Calculated properties

1. bixbyite In$_{2}$O$_{3}$, Ni$_{\mathrm{In}}$ center, charge 0, spin 1/2, on the In site with 6 O at a mean 2.18 Å, about Ci symmetry, nucleus: In with 6 O at 2.14 to 2.27 Å, 3.3 Å from the atom with the most spin, mean of 2 alike: hybrid DFT (HSE06) (remark: the isotropic part lacks core polarization) principal ¹¹⁵In hyperfine value (smallest in size) -12.7 MHz, principal ¹¹⁵In hyperfine value (middle in size) -14.3 MHz, principal ¹¹⁵In hyperfine value (largest in size) -14.6 MHz